First-principles data

Compound; Symmetry; System; Functional; Remark; Result
cubic K₂SnBr₆; -; with the lattice vectors of K₂SeBr₆; r2SCAN+rVV10; doubtful; reciprocal of the direction-averaged inverse hole effective mass 1.133 m0
trigonal Ba₃Si₆N₄O₉; P3; +3% biaxial strain in (0001), no Poisson relaxation; PBEsol; doubtful; reciprocal of the direction-averaged inverse hole effective mass 4.066 m0
trigonal Cu₂InGaO₄; P3̄m1; -; PBEsol+U; doubtful; reciprocal of the direction-averaged inverse hole effective mass 2.469 m0
monoclinic PbGeSiO₆; P2; -; r2SCAN; -; reciprocal of the direction-averaged inverse hole effective mass 3.008 m0
tetragonal Li₃PS₄; I4̄2m; under biaxial strain of +0.75% in the (110) plane; PBE; doubtful; reciprocal of the direction-averaged inverse hole effective mass 1.504 m0
orthorhombic Ba₂SrZr₃O₉; Pmm2; -; PBE; doubtful; reciprocal of the direction-averaged inverse hole effective mass 1.356 m0
CsAuSe; Cmcm; +2.25% biaxial strain in the (001) plane; r2SCAN; -; "reciprocal of the direction-averaged inverse hole effective mass 0.894 m0; strain energy 2.807 meV per atom; mean in-plane stress σ_∥ (positive = tensile) 0.544 GPa"
rhombohedral In₂O₃; -; under biaxial strain of -1% in the (101̄0) plane; PBE; doubtful; reciprocal of the direction-averaged inverse hole effective mass 1.732 m0
NbReS₄; -; isolated sheet; PBEsol; -; reciprocal of the direction-averaged inverse hole effective mass 2.932 m0
rhombohedral CuBiF₄; R3̄m; -; PBE; doubtful; reciprocal of the direction-averaged inverse hole effective mass 7.129 m0
CsInCl2; Cmcm; on the lattice of CsNaCl2; LDA; -; reciprocal of the direction-averaged inverse hole effective mass 0.607 m0
CsCl-type RbCl; -; under biaxial strain of -0.5% in the (110) plane; GLLB-SC; doubtful; reciprocal of the direction-averaged inverse hole effective mass 1.715 m0